Simulation summary

O12Y4Zr3(10-11) slab in No. 148, 9.6 Å film / LDA / E_vac − E_CBM: 2.16 eV
ScPtAgZn, (110) film, about 9 Å thick, with Au for the outermost Ag / BEEF-vdW (remark: doubtful) / near-Fermi-level density of states (DOS, window half-width ≈ 0.2 eV): 0.500 states/eV per atom
ScTl2InBr6 in R3, neutral Sc-on-Tl antisite (site 2 of 2), 30-atom cell / HSE06 / calculated largest spacing between adjacent energy levels near the Fermi level: 1.425 eV / calculated HOMO-LUMO energy gap ΔE_HL: 0.429 eV / cell spin magnetic moment: 2 μB / maximum site-projected spin moment: 0.726 μB
AlBa2Sn3Zn4 in No. 21, substitutional nickel impurity at the zinc site (site 2 of 3), 1 in 12 / SOGGA / near-Fermi-level density of states (DOS, window half-width ≈ 0.4 eV): 0.366 states/eV per atom